Simulation summary

Q: What does HSE give for an O vacancy (charge +1; the missing O was bonded to 4 In; nearest metals In at 2.0 Å, In at 2.3 Å, In at 2.4 Å, In at 2.8 Å and Zn at 3.7 Å) in amorphous indium zinc oxide with an atomic In:Zn ratio of 2:1 (remark: not checked against measurements; a learned potential made the glass; the structure isn't a minimum in HSE06; it may ionize in a larger cell)?
A: The energy relative to the mean of the two neighbouring charge states (positive if this form is never stable) is 0.64 eV.

Q: What does HSE give for interstitial H (charge 0; as H on metal; nearest metals Zn at 1.8 Å, Ga at 2.8 Å, Zn at 2.9 Å, Zn at 3.0 Å and Zn at 3.2 Å) in a-InGaZnO (In:Ga:Zn = 1:3:6) (remark: not checked against measurements; a learned potential made the glass; the structure isn't a minimum in HSE06)?
A: The energy relative to the mean of the two neighbouring charge states (positive if this form is never stable, counting only the hydride at -1) is 2.17 eV.

Task: estimate the HSE result for interstitial H (charge 0; as H on metal; nearest metals Zn at 1.7 Å, Zn at 1.7 Å, Zn at 2.6 Å, Zn at 2.8 Å and Zn at 3.1 Å) in a-InGaZnO (In:Ga:Zn = 2:1:3) (remark: not checked against measurements; a learned potential made the glass).
Answer: energy relative to the mean of the two neighbouring charge states (positive if this form is never stable, counting only the hydride at -1) 2.55 eV